DFT results

r²SCAN+rVV10 shifted to the HSE06 gap gives orthorhombic Rb3VTe2Se2 in Fmm2 an a-axis refractive index at 589 nm of 2.84, an index of refraction along b at a wavelength of 589 nm of 3.02 and an index of refraction for c-polarized light (589 nm) of 3.15.
r²SCAN gives hexagonal Mg3RhPd2In3 in P-62m a partial DOS of Rh 4d states at E_F per eV and Rh atom of 0.74, a partial DOS of Pd 4d states at E_F per eV and Pd atom of 0.14, a partial DOS of In 5s states at E_F per eV and In atom of 0.088 and a partial DOS of In 5p states at E_F per eV and In atom of 0.46.
r²SCAN gives orthorhombic ScZr2Zn2 in Cmcm a bulk modulus B of 95 GPa.
r²SCAN+U+rVV10 shifted to the HSE06 gap gives trigonal Mn2GeI6 in P-31m a n(0) of 2.39, an electronic contribution to the dielectric constant of 5.70, an optical constant n at 589 nm of 2.55, a birefringence in the long-wavelength limit of 0.090, a Δn at 589 nm of 0.123 and an Abbe number of 11.
r²SCAN+rVV10 gives monoclinic Sn2SF2 in C2/m an energy separation between the two highest valence bands of 0.87 eV.
r²SCAN gives hexagonal Laves phase LuRe2 a mean net atomic charge of Lu from Bader analysis of 1.58 e and a mean net atomic charge of Re from Bader analysis of -0.79 e.
r²SCAN gives orthorhombic HfPd6Ge in Cmmm a C44 of 74.8 GPa, a C55 of 100 GPa and a C66 of 87.7 GPa.
r²SCAN+U gives monoclinic Nd2CoMnO6 in P21/c a shear modulus G of 78.3 GPa, a Young modulus of 204 GPa, a Poisson ratio of 0.30, a crystal density of 7.13 g/cm³, a bulk modulus (K) of 172 GPa and a universal elastic anisotropy (A_U) of 0.28.
r²SCAN+rVV10 gives K2U2VSe6 in C2/m a shortest V–Se distance of 2.70 Å, a shortest U–Se distance of 2.83 Å and a shortest K–Se distance of 3.25 Å.
r²SCAN predicts that orthorhombic Pd14PtTe in Amm2 has a V_zz(Te) of 8.36 ×10²¹ V/m² and a Te quadrupolar asymmetry parameter η_Q of 0.66.
r²SCAN+U predicts that monoclinic Ba2MnO3 in C2/c has a m_e* of 1.50 m_e.
r²SCAN gives Pd5InTe in P4/mmm an intraband plasma frequency of 3.55 eV, a r.m.s. Fermi speed of 4.49 ×10⁵ m/s, a figure of merit ρ_0λ of 19.7 ×10⁻¹⁶ Ω m², a smallest intraband plasma frequency of 3.46 eV, a Drude plasma energy (maximum over directions) of 3.72 eV and a ρλ product along the best axis of 19.4 ×10⁻¹⁶ Ω m².